Simulation summary

r²SCAN ΔSCF on r²SCAN+rVV10 geometries gives a C atom (in C4H12NO3Si; bonded to 3 H and O) of the adsorbed product of the step O-SiMe2(NMe2)* + O3 → O-SiMe(NMe2)(OOOMe)* (earlier: SiMe2(NMe2)2 binds at O-H and loses NMe2 as HNMe2) on α-cristobalite SiO2(101) with 4.9 Q³ silanols/nm² (at a coverage of 0.61/nm²) (remark: its lab check passed, but had no case like this; the product may have lower forms) a C 1s binding energy (referenced to the vacuum level of the adsorbate-free surface, calibrated to one measured line) of 291.59 eV.